Simulation summary

Q: What does r2SCAN meta-GGA give for NaLaTa₂O₇ in I4̄m2, #119?
A: The bulk modulus is 92 GPa.